With PBE0, we obtain for BiLaO₃ (C2/m) an Eg^PBE0 of 2.56 eV. Calculations on Ba₆V₁₂O₃₇ (P1) with r²SCAN yield a formation energy per atom of -2.77 eV atom⁻¹. With r²SCAN, we obtain for GaScPt₇Sr₇F₄₈ (P1) a calculated E_gap of 2.04 eV. With a learned potential, on a structure that the potential relaxed and DFT didn't, we obtain for Pd₂Hf₁₅Ge₉ (P6₃/mmc) a volume of the MLFF-optimized structure without DFT optimization of 18.54 Å³/atom, a formation energy from a machine-learning potential on its own relaxed structure without DFT relaxation of -0.716 eV atom⁻¹ and a ML-potential decomposition energy (negative if stable, structure relaxed by the potential and not by DFT) of 75 meV/atom. Calculations on TaIn₃O₇ (P1̄) with r²SCAN yield a bulk modulus B of 168 GPa. Calculations on a (401)-oriented surface of Sc₃KO₅ (C2/m) with r²SCAN+rVV10 yield a γ_surf of 0.87 J m⁻². Calculations on Cu3Al4AsS6 (R3) with r²SCAN yield a ρ_calc of 3.54 g/cm3, an E_hull (compound itself excluded from the hull) of 4 meV/atom and a cohesive energy Ec of 4.25 eV atom⁻¹. Calculations on NaC₂H (Pbcm) with r²SCAN+rVV10 yield a magnetic moment per atom of 0.00 μ_B/atom. With r²SCAN+rVV10, we obtain for a (010)-oriented surface of AlLiCs₂AsP (Cmce) a CBM depth below vacuum (semi-local functional) of -0.25 eV and an ionization energy (IE) calculated with a semilocal XC functional of 1.36 eV. Calculations on GaTaHf₂C₂ (P3̄m1) with r²SCAN yield a modulus of rigidity of 118 GPa and an E of 291 GPa. Calculations on Ta₆CaO₁₆ (Pm) with r²SCAN yield a formation energy per atom of -3.13 eV atom⁻¹. Calculations on PdGe2 (Cmce) with GGA-PBEsol yield a cell volume per atom of 17.1 Å³/atom.